Computed values

Crystal, System, Method, Attractive force drawing O back to the surface after 6.44 fs [eV/Å], Attractive force drawing O back to the surface after 14.37 fs [eV/Å], Attractive force drawing O back to the surface after 24.67 fs [eV/Å], Attractive force drawing O back to the surface after 37.63 fs [eV/Å], Attractive force drawing O back to the surface after 53.37 fs [eV/Å]
"initially bare Ru(10-10), then modified (added O: 1.1 per nm²)", "recoil ejection of O from the surface, kick along the outward normal to the O atom, which has 3 O-Ru bonds to the surface and is outermost, 0.92 nm² cell at 0 K, one trajectory after a recoil of 6.261 eV", r2SCAN molecular dynamics, 4.23, 2.95, 1.81, 1.09, 0.53